| Compound | Space group | Case | Method | Remark | Result |
|---|---|---|---|---|---|
| IrPd2Zn | I4/mmm | - | r²SCAN | - | in-plane ρ0 × λ (⊥ c) 8.218 10⁻¹⁶ Ω m²; out-of-plane (c-axis) ρλ product 16.07 10⁻¹⁶ Ω m² |
| L12 CrPt3 | - | ε_biax = -0.75% in the (001) plane | LDA | doubtful | Fermi-surface average of vF 3.054 10⁵ m/s |
| Sc5TiIn2N2 | No. 139 | - | PBEsol | - | average volume per atom 16.7 Å³ per atom |
| Pd3In | No. 25 | - | MS-PBEl | - | near-Fermi-level density of states (DOS, window half-width ≈ 0.2 eV) 0.518 states/eV per atom; Fermi-surface average of vF 4.181 10⁵ m/s |
| Ti3Ni2Zn3 | No. 189 | - | MACE-MPA-0 (machine-learned potential) | - | lowest zone-center optical phonon frequency (negative if imaginary) 107.2 1/cm |
| Sc2Se3 | No. 166 | - | rev-vdW-DF2 | - | average volume per atom 24.0 Å³ per atom |
| Ni2In | Fd-3m | - | HSE06 | - | near-Fermi-level density of states (DOS, window half-width ≈ 0.2 eV) 0.751 states/eV per atom |
| SrBiF5 | No. 15 | - | r²SCAN | - | ⟨ε∞⟩ 2.822; mean long-wavelength refractive index 1.680 |